amorphous indium gallium zinc oxide with an atomic ratio of In:Ga:Zn = 3:1:1, O atom (bonded to 3 In and 1 Zn; 2.86 Å from the defect) at an O vacancy (charge +2; the missing O was bonded to 3 In and 1 Ga; nearest metals Ga at 2.1 Å, In at 2.5 Å, In at 2.5 Å, In at 2.7 Å and In at 3.3 Å) | DFT-r2SCAN (remark: not checked against measurements; a learned potential made the glass; without the cell's charged background, about 0.2 eV higher per unit of positive charge; with the core hole its sign may differ) | O 1s binding energy shift without final-state effects, relative to the O average in the defect-free film 0.32 eV | ΔEB(O 1s, initial state) with respect to the same site in the defect-free cell 0.30 eV
c-Si, pair made of the O interstitial and the vacancy, lowest-energy configuration for each charge state | DD-r2SCAN | lowest eigenvalue of the elastic dipole tensor in charge state +1, with the Fermi level at the VBM (positive for lattice expansion) -11.5 eV | median eigenvalue of Pij for q = +1 and EF = Ev (positive = lattice expansion) -0.7 eV | maximum principal elastic dipole, charge +1, EF − E_VBM = 0 (positive for expansion) 3.3 eV
wurtzite GaN, Zn on the Ga site, μ_tot(q = 0) = 1 μB, μ_tot(q = -1) = 0 μB | DD-r2SCAN (remark: such values missed their lab check) | effective phonon frequency ħΩ for charge state 0 in the 0/-1 configuration coordinate diagram 25 meV | relaxation energy in charge state -1, from the equilibrium geometry of charge state 0 0.63 eV | Huang–Rhys S of the final charge state -1 after a vertical transition at the geometry of charge state 0 14 | effective phonon frequency ħΩ for charge state -1 in the 0/-1 configuration coordinate diagram 39 meV | emission linewidth at 0 K for electron capture by the 0 charge state 0.44 eV
Ge(100)-(2×1), with one SH and one H on each dimer, and every SH on the same side of the row, reaction S-H* + MoO2Cl2 → S-MoO2Cl* + HCl (first ligand exchange), 1.28 nm² cell | HSE06-D3(BJ)//r2SCAN+rVV10 with a ωB97M-V cluster correction (remark: r2SCAN+rVV10 missed its lab check on barriers) | forward reaction barrier from the adsorbed state 0.84 eV | transition-state energy relative to the separated reactants 0.09 eV | reverse reaction barrier relative to the adsorbed product state 0.40 eV | overall energy barrier including desorption (largest rise from any state to a later one) 0.84 eV
the gas-phase dissociative electron attachment e⁻ + Te(iPr)F → TeF + iPr⁻ | PBE0-D3(BJ)//ωB97X-D3(BJ) (remark: not checked against measurements) | Eth (thermochemical, 0 K) 2.52 eV
low-density a-InGaZnO₄ model with ρ = 5.53 g·cm⁻³, H that isn't a hydroxyl's at interstitial H (charge 0; with a neutral H atom or a hole on O) | HSE06 on r2SCAN geometries (remark: a learned potential made the glass; such forms are almost never the stable ones; most sites ionize in HSE06) | A_iso(¹H) (avg. of 10 sites) 855 MHz | minimum isotropic ¹H hyperfine coupling constant over 10 sites 660 MHz | max. a_iso(¹H) over 10 sites 1041 MHz | 1σ spread in A_iso(¹H) across 10 sites 137 MHz | isotropic ¹H hyperfine coupling (mean over the 3 sites where it's bonded to 1 In and 1 Zn) 946 MHz | isotropic ¹H hyperfine coupling (mean over the 6 sites where it's bonded to 2 Zn) 790 MHz
the gas-phase dissociation CdMe2⁺ → CdMe⁺ + CH3 | ωB97M-V//ωB97X-D3(BJ) (remark: not checked against measurements) | dissociation energy D_0 1.12 eV
stack of 3 MoS₂ monolayers arranged AbA, BcB, CaC from bottom to top, stacking written from the bottom layer up, anion sites capitalized | HSE06 on r2SCAN+rVV10 geometries (remark: not checked against measurements) | theoretical bandgap 1.56 eV